We ran HSEsol on a Zn dopant on a Si site in alpha-quartz SiO₂ (ground-state structure at each charge state q) (remark: depends on the cell's size; not checked against measurements) and found that its pressure dependence of the (0/-1) level above EV, d(ET − EV)/dP is -84 meV/GPa and its ∂(E_CBM − ε(0/-1))/∂P is 188 meV/GPa.